At the DD-PBE0 on HSE06 geometries level, P_O in c-indium sesquioxide (charge +2, spin 1/2, about C1 symmetry, nucleus: In with 5 O at 2.11 to 2.23 Å and 1 P at 2.74 Å, 2.74 Å from the atom with the most spin) (remark: this charge is never the stable one) shows an indium-115 quadrupole coupling constant eQV_zz/h of 218 MHz and a spin-up minus spin-down electron count in the atom's Voronoi cell of 0.045 electrons.